DFT results

* bare Ta(110), surface Ta atom (bonded to 10 Ta, and to O of the adsorbate; level with the adsorbate-free surface's top heavy atom; one of 2 alike) beside intact adsorbed acetic acid, coverage 0.81 per nm²: r2SCAN+rVV10 (remark: at best metastable, as a reacted form is lower) shortest Ta–Ta bond length 2.77 Å, longest Ta–Ta bond 3.33 Å, surface–adsorbate Ta–O bond length 2.13 Å